DFT results

Formula, Space group, Functional, Result
Tl3AmSe3, P21/m, r²SCAN+rVV10, "occupation n_4p per Se atom 4.4; selenium 4p band centre (filled states only, Fermi level at zero) -2.30 eV"
YIr3Ge2, P6/mmm, r2SCAN, Ir–Ge nearest-neighbor distance 2.49 Å; Y–Ge nearest-neighbor distance 3.22 Å